1. non-polar orthorhombic (Pbcn) HfO2 with Si on 6.25% of the cation sites, with the dopants filling adjacent cation planes in turn, normal to the polar phase's b axis, stress-free, Hf30Si2O64 cell: r2SCAN+rVV10 ECN of Si 5.7, mean Si bond length 1.825 Å, ECN of Hf 5.8, mean Hf bond length 2.078 Å, ECN of O 2.8, mean O bond length 2.050 Å